At the r2SCAN on r2SCAN+rVV10 geometries level, a surface Cu atom (bonded to 9 Cu, and to Cl of the adsorbate; 0.1 Å above the adsorbate-free surface's top heavy atom; one of 6 alike) beside reacted InCl3 (split into ClIn (on Cu) and 2 × Cl (on Cu)) on adsorbate-free Cu(111) (coverage 1.14 per nm²) (remark: other products may be lower) shows a ground-state q_Bader(Cu) of 0.14 e, a final-state Bader charge of Cu, including the core-hole charge of 0.64 e and an initial-state ΔBE(Cu 2p3/2) range across like atoms (max − min) of 0.11 eV.